First-principles data

Compound; Functional; C-H distance in the transition state (breaking bond) [Å]; H-O distance in the transition state (forming bond) [Å]; Magnitude of the transition state's imaginary frequency (rigid slab) [cm-1]; Net Bader charge on the adsorbate in the transition state [e]; Zero-point correction to the forward barrier [eV]
surface reaction CCH₂OH(ads) + O(ads) → CCHOH(ads) + OH(ads) on Ru(0001); rev-vdW-DF2; 1.45; 1.23; 1547; -1.03; -0.17